[DFT-r2SCAN] AgPd5S (#123): absorption cross section per particle volume (C_abs/V) for a small sphere immersed in water, 400 to 700 nm = 17 μm²/μm³, absorption cross section per particle volume (C_abs/V) for a small sphere immersed in water, 700 to 1350 nm = 4.7 μm²/μm³
[DFT-r2SCAN] C2Fe2Sc (#70): absorption cross section per particle volume (C_abs/V) for a small sphere immersed in water, 400 to 700 nm = 15 μm²/μm³, absorption cross section per particle volume (C_abs/V) for a small sphere immersed in water, 700 to 1350 nm = 5.0 μm²/μm³
[DFT-r2SCAN] Pt6ScY (#123): absorption cross section per particle volume (C_abs/V) for a small sphere immersed in water, 400 to 700 nm = 7.6 μm²/μm³, absorption cross section per particle volume (C_abs/V) for a small sphere immersed in water, 700 to 1350 nm = 4.8 μm²/μm³
[DFT-r2SCAN] La2Au4Zn3In (P-4m2): absorption cross section per particle volume (C_abs/V) for a small sphere immersed in water, 400 to 700 nm = 26 μm²/μm³, absorption cross section per particle volume (C_abs/V) for a small sphere immersed in water, 700 to 1350 nm = 4.2 μm²/μm³
[DFT-r2SCAN] Ni2ScSi4Y (#38): absorption cross section per particle volume (C_abs/V) for a small sphere immersed in water, 400 to 700 nm = 14 μm²/μm³, absorption cross section per particle volume (C_abs/V) for a small sphere immersed in water, 700 to 1350 nm = 7.4 μm²/μm³
[DFT-r2SCAN] AuGe2LaPd (#129): absorption cross section per particle volume (C_abs/V) for a small sphere immersed in water, 400 to 700 nm = 19 μm²/μm³, absorption cross section per particle volume (C_abs/V) for a small sphere immersed in water, 700 to 1350 nm = 7.5 μm²/μm³
[DFT-r2SCAN] IrPt3Sc4 (#47): absorption cross section per particle volume (C_abs/V) for a small sphere immersed in water, 400 to 700 nm = 30 μm²/μm³, absorption cross section per particle volume (C_abs/V) for a small sphere immersed in water, 700 to 1350 nm = 5.1 μm²/μm³
[DFT-r2SCAN] YScZn4 (P6/mmm): absorption cross section per particle volume (C_abs/V) for a small sphere immersed in water, 400 to 700 nm = 26 μm²/μm³, absorption cross section per particle volume (C_abs/V) for a small sphere immersed in water, 700 to 1350 nm = 6.3 μm²/μm³
[DFT-r2SCAN] C2GaHf4Si (#187): absorption cross section per particle volume (C_abs/V) for a small sphere immersed in water, 400 to 700 nm = 16 μm²/μm³, absorption cross section per particle volume (C_abs/V) for a small sphere immersed in water, 700 to 1350 nm = 5.1 μm²/μm³
[DFT-r2SCAN] Au4InPdSr (#119): absorption cross section per particle volume (C_abs/V) for a small sphere immersed in water, 400 to 700 nm = 21 μm²/μm³, absorption cross section per particle volume (C_abs/V) for a small sphere immersed in water, 700 to 1350 nm = 3.8 μm²/μm³
[r2SCAN+rVV10] BCa2Rh (#160): absorption cross section per particle volume (C_abs/V) for a small sphere immersed in water, 400 to 700 nm = 30 μm²/μm³, absorption cross section per particle volume (C_abs/V) for a small sphere immersed in water, 700 to 1350 nm = 8.3 μm²/μm³
[DFT-r2SCAN] NbTa5W6 (#71): absorption cross section per particle volume (C_abs/V) for a small sphere immersed in water, 400 to 700 nm = 14 μm²/μm³, absorption cross section per particle volume (C_abs/V) for a small sphere immersed in water, 700 to 1350 nm = 4.5 μm²/μm³
[DFT-r2SCAN] ScMnRhPt (F-43m): absorption cross section per particle volume (C_abs/V) for a small sphere immersed in water, 400 to 700 nm = 20 μm²/μm³, absorption cross section per particle volume (C_abs/V) for a small sphere immersed in water, 700 to 1350 nm = 5.6 μm²/μm³
[DFT-r2SCAN] Sc4MgAg (P4/mmm): absorption cross section per particle volume (C_abs/V) for a small sphere immersed in water, 400 to 700 nm = 24 μm²/μm³, absorption cross section per particle volume (C_abs/V) for a small sphere immersed in water, 700 to 1350 nm = 7.0 μm²/μm³
[DFT-r2SCAN] B4FeIr2Rh2Y2 (#69): absorption cross section per particle volume (C_abs/V) for a small sphere immersed in water, 400 to 700 nm = 13 μm²/μm³, absorption cross section per particle volume (C_abs/V) for a small sphere immersed in water, 700 to 1350 nm = 3.8 μm²/μm³
[DFT-r2SCAN] B2RhW2 (#71): absorption cross section per particle volume (C_abs/V) for a small sphere immersed in water, 400 to 700 nm = 11 μm²/μm³, absorption cross section per particle volume (C_abs/V) for a small sphere immersed in water, 700 to 1350 nm = 3.8 μm²/μm³
[DFT-r2SCAN] ThCr2Si2-type Co2NdSi2: absorption cross section per particle volume (C_abs/V) for a small sphere immersed in water, 400 to 700 nm = 16 μm²/μm³, absorption cross section per particle volume (C_abs/V) for a small sphere immersed in water, 700 to 1350 nm = 8.1 μm²/μm³
[r2SCAN+rVV10] Ag3Bi2Sr (#12): absorption cross section per particle volume (C_abs/V) for a small sphere immersed in water, 400 to 700 nm = 12 μm²/μm³, absorption cross section per particle volume (C_abs/V) for a small sphere immersed in water, 700 to 1350 nm = 4.1 μm²/μm³
[DFT-r2SCAN] MnNiIr2 (I4/mmm): absorption cross section per particle volume (C_abs/V) for a small sphere immersed in water, 400 to 700 nm = 9.7 μm²/μm³, absorption cross section per particle volume (C_abs/V) for a small sphere immersed in water, 700 to 1350 nm = 2.6 μm²/μm³
[DFT-r2SCAN] EuH3Ni (#221): absorption cross section per particle volume (C_abs/V) for a small sphere immersed in water, 400 to 700 nm = 20 μm²/μm³, absorption cross section per particle volume (C_abs/V) for a small sphere immersed in water, 700 to 1350 nm = 21 μm²/μm³
[DFT-r2SCAN] Zr6GeTe2 (P-62m): absorption cross section per particle volume (C_abs/V) for a small sphere immersed in water, 400 to 700 nm = 16 μm²/μm³, absorption cross section per particle volume (C_abs/V) for a small sphere immersed in water, 700 to 1350 nm = 3.7 μm²/μm³
[DFT-r2SCAN] Mo6NbW5 (#71): absorption cross section per particle volume (C_abs/V) for a small sphere immersed in water, 400 to 700 nm = 9.9 μm²/μm³, absorption cross section per particle volume (C_abs/V) for a small sphere immersed in water, 700 to 1350 nm = 4.2 μm²/μm³
[DFT-r2SCAN] L10 CdPt: absorption cross section per particle volume (C_abs/V) for a small sphere immersed in water, 400 to 700 nm = 21 μm²/μm³, absorption cross section per particle volume (C_abs/V) for a small sphere immersed in water, 700 to 1350 nm = 6.0 μm²/μm³
[DFT-r2SCAN] AgNiZn2 (#123): absorption cross section per particle volume (C_abs/V) for a small sphere immersed in water, 400 to 700 nm = 23 μm²/μm³, absorption cross section per particle volume (C_abs/V) for a small sphere immersed in water, 700 to 1350 nm = 4.1 μm²/μm³